Computed values

Calculations on a pair made of a P-for-N substitution and a vacant Ga site in α-gallium(III) nitride (total magnetic moment 0 μB for q = -1 and 1 μB for q = -2) with DD-r2SCAN (remark: the same atoms are lower as another defect; a lower electronic state was found; such values missed their lab check) yield a full width at half maximum of the emission band at 0 K for hole capture at charge -2 of 0.31 eV.

With DD-r2SCAN, we obtain for Pt on Si's site next to interstitial Li in diamond cubic Si (Fd-3m) (net spin 1 μB at charge 0 and 2 μB at charge -1) (remark: the spin is unsure; such values missed their lab check) an emission bandwidth at 0 K for electron capture by a center of charge 0 of 0.11 eV and a full width at half maximum of the emission band at 0 K for hole capture at charge -1 of 0.08 eV.

With r2SCAN, we obtain for W in an interstitial position in m-hafnia (total magnetic moment 1 μB for q = +3 and 0 μB for q = +2) (remark: such values missed their lab check) an emission bandwidth at 0 K for electron capture by a center of charge +3 of 0.45 eV.

With HSE06, we obtain for vanadium (V, which isn't a vacancy) on Ga's site in β-Ga2O3 (C2/m) (on the Ga site with 6 O neighbours at a mean 2.00 Å, net spin 0 μB at charge +2 and 1 μB at charge +1, in a metastable form at charge +2) (remark: such values missed their lab check) an emission bandwidth at 0 K for electron capture by a center of charge +2 of 0.55 eV.

Calculations on Hg on Ti's site in rutile TiO2 (P42/mnm) (net spin 0 μB at charge +2 and 1 μB at charge +1) with HISS (remark: one charge is never the lowest (negative U); depends on the cell's size; such values missed their lab check) yield an emission bandwidth at 0 K for electron capture by a center of charge +2 of 0.67 eV.

Calculations on a pair made of an Al-for-Si substitution and Si on the N site in β-silicon nitride (N site type: 3 × Si at mean 1.74 Å, spin polarization 0 μB at q = 0 and 1 μB at q = -1, metastable minimum used for q = 0) with r2SCAN (remark: one charge is never the lowest (negative U); the pair isn't bound at some charges; such values missed their lab check) yield an emission bandwidth at 0 K for electron capture by a center of charge 0 of 0.61 eV and a full width at half maximum of the emission band at 0 K for hole capture at charge -1 of 0.53 eV.

Calculations on W in an interstitial position in α-aluminum oxide (total magnetic moment 1 μB for q = +1 and 0 μB for q = 0) with HISS (remark: such values missed their lab check) yield an emission bandwidth at 0 K for electron capture by a center of charge +1 of 0.74 eV and a full width at half maximum of the emission band at 0 K for hole capture at charge 0 of 0.75 eV.

With DD-r2SCAN, we obtain for a pair made of a vacant Si site and H in an interstitial position in 4H-silicon carbide (P63mc) (hexagonal Si site, spin moment 2 μB in charge state -1 and 1 μB in charge state -2, metastable in charge state -2) (remark: the spin is unsure; such values missed their lab check) an emission bandwidth at 0 K for electron capture by a center of charge -1 of 0.43 eV and a full width at half maximum of the emission band at 0 K for hole capture at charge -2 of 0.38 eV.

With HSE06, we obtain for a Bi-for-Zr substitution in monoclinic zirconium dioxide (total magnetic moment 0 μB for q = +1 and 1 μB for q = 0) (remark: one charge is never the lowest (negative U); the host also self-traps holes; such values missed their lab check) a full width at half maximum of the emission band at 0 K for hole capture at charge 0 of 0.57 eV.

Calculations on a pair made of a substitutional Al atom and a lattice vacancy in cubic diamond (carbon) (total magnetic moment 0 μB for q = +1 and 1 μB for q = 0) with HSE06 (remark: such values missed their lab check) yield an emission bandwidth at 0 K for electron capture by a center of charge +1 of 0.23 eV and a full width at half maximum of the emission band at 0 K for hole capture at charge 0 of 0.24 eV.

With r2SCAN, we obtain for a Hf-for-Ga substitution in zinc blende gallium(III) phosphide (F-43m) (total magnetic moment 1 μB for q = 0 and 2 μB for q = -1) (remark: such values missed their lab check) a full width at half maximum of the emission band at 0 K for hole capture at charge -1 of 0.10 eV.

With HISS, we obtain for a pair made of an O-for-As substitution and a vacant As site in zinc blende gallium(III) arsenide (F-43m) (total magnetization (μB): 0 for q = +2, 1 for q = +1, metastable minimum for q = +2) (remark: one charge is never the lowest (negative U); such values missed their lab check) an emission bandwidth at 0 K for electron capture by a center of charge +2 of 0.12 eV.

Calculations on a Sb-for-Hf substitution in ordered Hf0.5Zr0.5O2 (Pc) (total magnetization (μB): 1 for q = -2, 0 for q = -3, metastable minimum for q = -3) with DD-r2SCAN (remark: one charge is never the lowest (negative U); the same atoms are lower as another defect; the host also self-traps holes; such values missed their lab check) yield a full width at half maximum of the emission band at 0 K for hole capture at charge -3 of 0.44 eV.